DD-PBE0 on HSE06 geometries gives interstitial Ca in diamond cubic Si (Fd-3m) (charge 0, spin 1, about C3v symmetry, nucleus: Si with 4 Si at 2.35 to 2.36 Å, 5.99 Å from the atom with the most spin, mean of 3 alike) (remark: probably depends on the cell's size; rough, as it's sensitive to the k-mesh; the isotropic part lacks core polarization) an isotropic part of the ²⁹Si hyperfine tensor of -12.4 MHz and an anisotropic ²⁹Si hyperfine constant b (A∥ = a + 2b) of -0.10 MHz.
r2SCAN on HSE06 geometries gives Mg on Si's site next to P on C's site in 4H-SiC (P63mc) (4H polytype, charge +1, spin 1, on the quasi-cubic site of C and the quasi-cubic site of Si, about Cs symmetry, nucleus: Si with 4 C at 1.85 to 1.88 Å, 1.85 Å from the atom with the most spin, mean of 2 alike, the lower in isotropic coupling's size of 2 such) (remark: the isotropic part lacks core polarization) an isotropic part of the ²⁹Si hyperfine tensor of 13.7 MHz and an anisotropic ²⁹Si hyperfine constant b (A∥ = a + 2b) of -0.20 MHz.